Compound	Method	Remark	Enthalpy change of the reaction at 298 K [kJ/mol]
gas-phase reaction RuCpEt(CO)2 + HF → RuEtF(CO)2 + CpH	r2SCAN-D4//PBE0-D3(BJ)	not checked against measurements	125.1